Simulation summary

We ran r²SCAN on rhombohedral YMgPd4Al2 (space group R-3m, No. 166) and found that its elastic stiffness C11 is 198 GPa, its elastic stiffness C12 is 99.2 GPa, its elastic stiffness C13 is 89.8 GPa, its elastic stiffness C33 is 107 GPa, its elastic stiffness C44 is 41.5 GPa and its elastic stiffness C14 is -15.7 GPa. We ran r2SCAN shifted to the HSE06 gap on monoclinic Mg2TaPt3Sb3 (space group Cc, No. 9) and found that its long-wavelength refractive index is 4.48, its high-frequency relative permittivity is 20.1, its real refractive index (589 nm) is 4.44, its long-wavelength birefringence is 0.190, its birefringence Δn at 589 nm is 0.259 and its lowest photon energy with direct absorption coefficient α_dir ≥ 1 μm⁻¹ is 0.56 eV. When tetragonal Sc3RuCu2 (space group P4/mmm, No. 123) is calculated with r²SCAN, the interband ε2 at 0.5 eV is 41, the interband ε2 at 0.75 eV is 18, the interband ε2 at 1 eV is 20, the interband ε2 at 1.25 eV is 14, the interband ε2 at 1.5 eV is 15 and the interband ε2 at 2 eV is 13. We ran r²SCAN on ScNi5 (space group F-43m) and found that its interband ε2 at 3 eV is 13 and its interband ε2 at 5 eV is 8.3. When PtTe (space group R-3m) is calculated with r2SCAN+rVV10, the absorption cross section per particle volume (C_abs/V) for a small sphere immersed in water, 400 to 700 nm is 16 μm²/μm³ and the absorption cross section per particle volume (C_abs/V) for a small sphere immersed in water, 700 to 1350 nm is 5.7 μm²/μm³. We ran HSE on cubic scandium pyrogermanate (space group Fd-3m, No. 227) and found that its calculated Eg (direct) is 5.71 eV and its calculated E_gap with SO coupling is 5.60 eV. We ran r²SCAN on rhombohedral Y2Cu16Zn (space group R3m, No. 160) and found that its formation energy per atom is -0.1 eV per atom. We ran r²SCAN on orthorhombic La6Ga2Si (space group Immm, No. 71) and found that its density of states at the Fermi energy is 0.91 per eV per atom. We ran HSE on rhombohedral NaSr3IrO6 (space group R-3c, No. 167) and found that its calculated Eg is 1.4 eV. When tetragonal YPd8Cu4 (space group I4/mmm, No. 139) is calculated with r²SCAN, the bare plasma frequency ωpl is 3.97 eV, the √⟨v_F²⟩ is 4.90 ×10⁵ m/s, the ρ0λ product is 16.3 ×10⁻¹⁶ Ω m², the smallest intraband plasma frequency is 3.80 eV, the maximum plasma energy ħω_p is 4.28 eV and the ρλ product along the best axis is 13.3 ×10⁻¹⁶ Ω m². When tetragonal Ca2PdZn7 (space group P-4m2, No. 115) is calculated with r²SCAN, the smallest zinc–zinc separation d_min is 2.47 Å, the closest Pd–Zn contact distance is 2.53 Å and the closest Ca–Zn contact distance is 3.17 Å. We ran r²SCAN on NiCu2Al3 (space group P4/mmm) and found that its density of states at the Fermi energy is 0.20 per eV per atom.